Calculated properties

According to PBEsol on HSE06 geometries, an O self-interstitial in low quartz (silicon(IV) oxide) (charge -1, spin 1/2, about C1 symmetry, nucleus: O with 2 Si at 1.69 to 1.80 Å, part of the defect, 1.98 Å from the atom with the most spin) (remark: the sign means little, as η is near 1) has a ¹⁷O nuclear quadrupole coupling e²Qq/h of 5.78 MHz. At the r2SCAN on HSE06 geometries level, a C dopant on an O site in monoclinic zirconium(IV) oxide (charge +2, spin 1, on the O site with 3 Zr at a mean 2.09 Å, about C1 symmetry, nucleus: O with 3 Zr at 2.04 to 2.14 Å, 2.71 Å from the atom with the most spin) (remark: this charge is never the stable one; the ground state is unsure) shows a ¹⁷O nuclear quadrupole coupling e²Qq/h of -0.53 MHz and a Voronoi atomic spin population ρ of 0.054 electrons. According to hybrid DFT (HSE06), a Si–vacancy defect pair (Si_Al–V_Al) in corundum (aluminum(III) oxide) (charge 0, spin 1, about C1 symmetry, nucleus: O with 3 Al at 1.77 to 1.85 Å, 3.11 Å from the atom with the most spin) (remark: the sign means little, as η is near 1) has a ¹⁷O nuclear quadrupole coupling e²Qq/h of -1.78 MHz and an electric field gradient asymmetry parameter of 0.92. According to r2SCAN on HSE06 geometries, a Cu dopant on a Hf site in ordered Hf0.5Zr0.5O2 [No. 7] (polar orthorhombic phase, Hf and Zr in alternate (001) planes, charge +1, spin 2, about C1 symmetry, nucleus: O with 2 Zr at 2.11 to 2.23 Å, 1 Hf at 2.21 Å and 1 Cu at 2.22 Å, 2.22 Å from the atom with the most spin) (remark: this charge is never the stable one; a lower, rearranged state exists) has a ¹⁷O nuclear quadrupole coupling e²Qq/h of -1.82 MHz and a Voronoi atomic spin population ρ of 0.104 electrons. At the r2SCAN on HSE06 geometries level, interstitial Ru in monoclinic hafnium(IV) oxide [No. 14] (charge -1, spin 1/2, about C1 symmetry, nucleus: O with 3 Hf at 2.03 to 2.12 Å, 2.85 Å from the atom with the most spin) (remark: this charge is never the stable one) shows a ¹⁷O nuclear quadrupole coupling e²Qq/h of -0.62 MHz and a Voronoi atomic spin population ρ of 0.048 electrons. At the r2SCAN on HSE06 geometries level, a Ru dopant on a Zn site in wurtzite zinc monoxide (charge +3, spin 1/2, about Cs symmetry, nucleus: O with 1 Ru at 2.01 Å and 3 Zn at 2.06 to 2.08 Å, 2.01 Å from the atom with the most spin) shows a ¹⁷O nuclear quadrupole coupling e²Qq/h of -3.55 MHz and a Voronoi atomic spin population ρ of 0.055 electrons. According to r2SCAN on HSE06 geometries, N on O's site next to a vacancy of O in β-Ga2O3 [C2/m] (charge 0, spin 1/2, on the O site with 3 Ga at a mean 1.91 Å and the O site with 4 Ga at a mean 2.01 Å, about Cs symmetry, nucleus: O with 3 Ga at 1.83 to 1.94 Å, 4.3 Å from the atom with the most spin) (remark: this charge is never the stable one) has a ¹⁷O nuclear quadrupole coupling e²Qq/h of 5.11 MHz and a Voronoi atomic spin population ρ of 0.004 electrons. According to PBEsol on HSE06 geometries, a H–H defect pair (H_i–H_i) in rutile (titanium(IV) oxide) (charge 0, spin 1, about C1 symmetry, nucleus: O with 3 Ti at 1.87 to 2.03 Å, 5.85 Å from the atom with the most spin) (remark: the sign means little, as η is near 1) has a ¹⁷O nuclear quadrupole coupling e²Qq/h of 1.05 MHz. According to r2SCAN on HSE06 geometries, N on O's site in cubic Y2O3 [Ia-3] (charge +3, spin 1, about C1 symmetry, nucleus: O with 4 Y at 2.28 to 2.31 Å, 2.88 Å from the atom with the most spin) (remark: this charge is never the stable one) has a ¹⁷O nuclear quadrupole coupling e²Qq/h of 1.15 MHz and a Voronoi atomic spin population ρ of 0.038 electrons. According to r2SCAN on HSE06 geometries, a N–H defect pair (N_O–H_i) in rutile tin(IV) oxide [No. 136] (charge +1, spin 1/2, about Cs symmetry, nucleus: O with 1 H at 0.98 Å and 3 Sn at 2.16 to 2.24 Å, 2.72 Å from the atom with the most spin) (remark: a lower, rearranged state exists) has a ¹⁷O nuclear quadrupole coupling e²Qq/h of -4.87 MHz and a Voronoi atomic spin population ρ of -0.004 electrons. According to hybrid DFT (HSE06), an oxygen divacancy (V_O–V_O) in hafnon (hafnium(IV) silicate) (charge +1, spin 1/2, about C2v symmetry, nucleus: O with 1 Si at 1.65 Å and 2 Hf at 2.10 to 2.25 Å, 3.81 Å from the atom with the most spin, mean of 2 alike) (remark: the sign means little, as η is near 1) has a ¹⁷O nuclear quadrupole coupling e²Qq/h of 3.44 MHz and an electric field gradient asymmetry parameter of 0.98. According to r2SCAN on HSE06 geometries, an O–O defect pair (O_C–O_i) in 4H-carborundum [No. 186] (4H polytype, charge +1, spin 1/2, on the hexagonal site of C, about Cs symmetry, nucleus: O with 1 C at 1.43 Å and 1 Si at 1.59 Å, part of the defect, 2.39 Å from the atom with the most spin) (remark: this charge is never the stable one) has a ¹⁷O nuclear quadrupole coupling e²Qq/h of -8.24 MHz and a Voronoi atomic spin population ρ of 0.029 electrons.